compound	case	functional	remark	result
graphene with an adsorbed Fe_3 cluster	lowest flat-lying form	r2SCAN+rVV10	-	r_min(Fe-Fe) within the cluster 2.24 angstrom; distance to the nearest surface C atom 2.05 angstrom; net atomic charge summed over the cluster, Bader method 1.14 e; net Hirshfeld spin moment of the cluster 9.0 Bohr magnetons; cluster adhesion energy referenced to the unrelaxed gas-phase cluster in its supported shape (positive means bound) 1.22 eV
iron cluster containing 4 atoms, supported on ruthenium(0001)	lowest flat-lying form	r2SCAN+rVV10	the program warned about an electronic state; its magnetic state differs between methods	r_min(Fe-Fe) within the cluster 2.60 angstrom; distance to the nearest surface Ru atom 2.43 angstrom; net atomic charge summed over the cluster, Bader method 1.17 e; net Hirshfeld spin moment of the cluster 13.3 Bohr magnetons; cluster adhesion energy referenced to the unrelaxed gas-phase cluster in its supported shape (positive means bound) 12.40 eV
6-atom iron nucleus on the surface of monolayer WSe2	lowest heaped or upright form	r2SCAN+rVV10	-	r_min(Fe-Fe) within the cluster 2.29 angstrom; distance to the nearest surface Se atom 2.36 angstrom; net atomic charge summed over the cluster, Bader method 0.88 e; net Hirshfeld spin moment of the cluster 18.1 Bohr magnetons; cluster adhesion energy referenced to the unrelaxed gas-phase cluster in its supported shape (positive means bound) 2.14 eV
6-atom iron nucleus on the surface of monolayer MoS2	lowest heaped or upright form	r2SCAN+rVV10	-	r_min(Fe-Fe) within the cluster 2.28 angstrom; distance to the nearest surface S atom 2.16 angstrom; net atomic charge summed over the cluster, Bader method 1.49 e; net Hirshfeld spin moment of the cluster 16.3 Bohr magnetons; cluster adhesion energy referenced to the unrelaxed gas-phase cluster in its supported shape (positive means bound) 3.54 eV
TiN(100)-supported Fe_3 cluster (bare support)	lowest flat-lying form	r2SCAN+rVV10	-	r_min(Fe-Fe) within the cluster 2.28 angstrom; distance to the nearest surface N atom 1.84 angstrom; net atomic charge summed over the cluster, Bader method 0.20 e; net Hirshfeld spin moment of the cluster 9.4 Bohr magnetons; cluster adhesion energy referenced to the unrelaxed gas-phase cluster in its supported shape (positive means bound) 5.56 eV